Computed values

Ta$_6$Nb (space group #12) was studied in BEEF-vdW, where its theoretical electronic band gap equals 0.00 eV. Within PBEsol+D3, Cd$_2$HgSSe$_2$ (space group #119) is found to have a theoretical minimum direct energy gap of 0.248 eV. Within DFT-PBEsol, the Nd$_2$Fe$_2$O$_3$Se$_2$ (100) surface (space group #139) (3.9 Å thick layer) is found to have a work function of 4.42 eV. Within rVV10, a neutral Te vacancy in ZrPtSe2Te2 (space group P-3m1) (24-atom cell, from the pure elements) is found to have an energy of formation of 1.39 eV. A neutral silver-site vacancy in AgRhF$_4$ (space group #15) (24-site supercell) was studied in DFT (r2SCAN), where its avg. 1NN radial relaxation around the defect (+ outward, − inward) equals 0.025 Å and its largest displacement of a host atom equals 0.223 Å. Within DFT (LDA), ZrSc$_2$Ir$_6$Co$_3$ (space group #12) is found to have a theoretical electronic band gap of 0.00 eV. Ti$_2$Pd$_2$Ag (space group #127) was studied in EAM (force field) (remark: without LO-TO splitting), where its ω$_{max}$(Γ) equals 294 cm-1. Within hybrid DFT (HSE06), V$_3$Mo$_2$Ru (space group #123) (remark: doubtful: it includes the strain energy of another functional's geometry) is found to have a formation energy from the elements of -0.29 eV per atom. Within DFT-PBEsol, Tl2InTiCl6 (space group R-3) is found to have an electronic DOS in a window of about ±0.4 eV centered on the Fermi energy of 0.409 states/eV per atom, a near-E$_F$ spin polarization of 95.81 %, a modulus of rigidity (Hill average) of 4.50 GPa, a Young's modulus (Voigt–Reuss–Hill average) of 12.24 GPa, a c$_{11}$ of 32.38 GPa and a c$_{12}$ of 20.13 GPa. In experiments on AgInSe2 (chalcopyrite, I-42d), the band gap is 1.24 eV. silver indium selenide (space group #166) was studied in HISS, where its theoretical maximum bandgap in the neighbourhood of the Fermi energy equals 0.691 eV and its theoretical E$_{LUMO}$ − E$_{HOMO}$ equals 0.691 eV. A magnesium-on-titanium substitution in MAX-phase Ti$_2$GaC (1 in every 16 substituted) was studied in DFT (r2SCAN), where its electronic DOS in a window of about ±0.4 eV centered on the Fermi energy equals 0.391 states/eV per atom. the HfPtAl (10$\bar{1}$0) surface (space group #189) (6.1 Å thick layer) was studied in hybrid DFT (HSE06), where its work function equals 4.03 eV. A silver-on-copper substitution in LaCuO$_3$ (space group #167) (1 in every 8 substituted) was studied in PET-OMAD-S (machine-learned potential), where its energy of substitution equals 1.33 eV. Within hybrid DFT (HSE06), Na substituting for Li in RbLiMoO4 (space group Cc) (1 in 4) is found to have an energy of substitution of 0.81 eV. A neutral In-on-Rh antisite in MgRh2In (space group P4/mmm) (32-atom cell, from the pure elements) was studied in rev-vdW-DF2 (remark: doubtful: it includes the strain energy of another functional's geometry), where its energy of formation equals 1.37 eV. Within SOGGA, La$_2$IrIn$_8$ (space group #123) is found to have an electronic DOS in a window of about ±0.4 eV centered on the Fermi energy of 0.413 states/eV per atom.